Computed values

According to DD-r²SCAN, a Sn dopant on a Hf site ($\mathrm{Sn_{Hf}}$) in monoclinic hafnia (N↑ − N↓ equivalent to 0 μB at q = 0 and 1 μB at q = -1) (remark: one charge is never the lowest (negative U); from an extrapolated curve; such barriers missed their lab check, and real ones can be far lower) has a classical capture barrier from the configuration-coordinate curves (electron capture at charge 0) of 0.00 eV and a Marcus capture barrier (electron capture at charge 0) of 0.00 eV.
At the hybrid DFT (HSE06) level, the Mn-vacancy pair ($\mathrm{Mn_{Ga}}$–$\mathrm{V_{Ga}}$) in wurtzite gallium nitride (N↑ − N↓ equivalent to 3 μB at q = -2 and 4 μB at q = -3) (remark: such barriers missed their lab check, and real ones can be far lower) shows a classical capture barrier from the configuration-coordinate curves (electron capture at charge -2) of 0.01 eV, a Marcus capture barrier (electron capture at charge -2) of 0.02 eV and a Marcus capture barrier (hole capture at charge -3) of 1.04 eV.
According to DFT (r2SCAN), the Au-In pair ($\mathrm{Au_{Si}}$–$\mathrm{In_{Si}}$) in diamond cubic silicon (Fd-3m, No. 227) (N↑ − N↓ equivalent to 1 μB at q = -1 and 0 μB at q = -2) (remark: one charge would lose its carrier to a band; from an extrapolated curve; such barriers missed their lab check, and real ones can be far lower) has a classical capture barrier from the configuration-coordinate curves (electron capture at charge -1) of 0.14 eV.
According to DD-r²SCAN, the Mg-vacancy pair ($\mathrm{Mg_{Zn}}$–$\mathrm{V_{O}}$) in IGZO (P2/m, No. 10) (ordered-cation model, O site with local environment In×3, Zn×1, mean 2.12 Å, N↑ − N↓ equivalent to 0 μB at q = +2 and 1 μB at q = +1) (remark: one charge is never the lowest (negative U); the pair isn't bound at some charges; from an extrapolated curve; such barriers missed their lab check, and real ones can be far lower) has a classical capture barrier from the configuration-coordinate curves (electron capture at charge +2) of 0.00 eV, a Marcus capture barrier (electron capture at charge +2) of 0.00 eV and a Marcus capture barrier (hole capture at charge +1) of 1.17 eV.
According to DFT (r2SCAN), a Cl dopant on a C site ($\mathrm{Cl_{C}}$) in 4H-silicon carbide (P6$_{3}$mc, No. 186) (at the h site of C, total magnetic moment 1 μ_B for q = +2 and 0 μ_B for q = +1) (remark: the spin is unsure; such barriers missed their lab check, and real ones can be far lower) has a classical capture barrier from the configuration-coordinate curves (hole capture at charge +1) of 0.92 eV and a Marcus capture barrier (hole capture at charge +1) of 1.57 eV.
According to HISS, an In vacancy ($\mathrm{V_{In}}$) in c-indium(III) oxide (In sublattice position coordinated by 6 O atoms, mean separation 2.18 Å, total spin magnetization 1 μB (charge state -2), 0 μB (charge state -3), metastable state of the -2 defect) (remark: one charge is never the lowest (negative U); such barriers missed their lab check, and real ones can be far lower) has a classical capture barrier from the configuration-coordinate curves (electron capture at charge -2) of 0.00 eV and a Marcus capture barrier (electron capture at charge -2) of 0.00 eV.
According to DFT (r2SCAN), a Cr dopant on a Zr site ($\mathrm{Cr_{Zr}}$) in monoclinic zirconium dioxide (P2$_{1}$/c, No. 14) (N↑ − N↓ equivalent to 1 μB at q = +1 and 2 μB at q = 0) (remark: from an extrapolated curve; such barriers missed their lab check, and real ones can be far lower) has a classical capture barrier from the configuration-coordinate curves (electron capture at charge +1) of 1.56 eV and a Marcus capture barrier (electron capture at charge +1) of 1.62 eV.
At the DFT (r2SCAN) level, a Pt dopant on a Ga site ($\mathrm{Pt_{Ga}}$) in β-gallium(III) oxide (at the Ga site with 6 O neighbors (average distance 2.00 Å), spin moment 1 μB in the 0 charge state and 0 μB in the -1 charge state) (remark: one charge would lose its carrier to a band; such barriers missed their lab check, and real ones can be far lower) shows a classical capture barrier from the configuration-coordinate curves (electron capture at charge 0) of 0.53 eV.
According to DFT (r2SCAN), a Pd dopant on an Al site ($\mathrm{Pd_{Al}}$) in corundum (aluminum oxide) (N↑ − N↓ equivalent to 0 μB at q = +1 and 1 μB at q = 0) (remark: such barriers missed their lab check, and real ones can be far lower) has a classical capture barrier from the configuration-coordinate curves (hole capture at charge 0) of 0.36 eV and a Marcus capture barrier (hole capture at charge 0) of 0.25 eV.
At the HISS level, a Pt dopant on a Si site ($\mathrm{Pt_{Si}}$) in zinc-blende Si$_{0.5}$Ge$_{0.5}$ (F-43m, No. 216) (ordered compound, not a random alloy, M$_{tot}$(q = -1) = 1 μB, M$_{tot}$(q = -2) = 0 μB) (remark: the same atoms are lower as another defect; the spin is unsure; such barriers missed their lab check, and real ones can be far lower) shows a classical capture barrier from the configuration-coordinate curves (electron capture at charge -1) of 0.01 eV, a Marcus capture barrier (electron capture at charge -1) of 0.01 eV and a Marcus capture barrier (hole capture at charge -2) of 2.07 eV.
At the DFT (r2SCAN) level, Fe on Si's site in alpha-quartz SiO2 (P3221) (net spin 3 μB at charge +1 and 4 μB at charge 0) (remark: from an extrapolated curve; such barriers missed their lab check, and real ones can be far lower) shows a classical capture barrier from the configuration-coordinate curves (hole capture at charge 0) of 0.08 eV and a Marcus capture barrier (hole capture at charge 0) of 0.09 eV.
According to HISS, the Ge-vacancy pair ($\mathrm{Ge_{Si}}$–$\mathrm{V_{N}}$) in β-silicon nitride (N sublattice position coordinated by 3 Si atoms, mean separation 1.73 Å, total spin magnetization 0 μB (charge state +1), 1 μB (charge state 0), metastable state of the +1 defect) (remark: from an extrapolated curve; such barriers missed their lab check, and real ones can be far lower) has a classical capture barrier from the configuration-coordinate curves (electron capture at charge +1) of 0.60 eV.
At the DFT (r2SCAN) level, a Zr vacancy ($\mathrm{V_{Zr}}$) in ordered Hf$_{0.5}$Zr$_{0.5}$O$_{2}$ (Pc, No. 7) (N↑ − N↓ equivalent to 0 μB at q = 0 and 1 μB at q = -1) (remark: the same atoms are lower as another defect; a lower electronic state was found; one vibration describes it poorly; the host also self-traps holes; such barriers missed their lab check, and real ones can be far lower) shows a classical capture barrier from the configuration-coordinate curves (hole capture at charge -1) of 0.45 eV.